DFT results

Task: estimate the DFT-PBEsol result for a Mo substitutional on Sb in Cu3SbTe4 (Pmn21) (1 in 4).
Answer: substitutional energy 1.09 eV